## V2Al3 [C2/m]
r²SCAN results
computed band gap Eg: 0.00 eV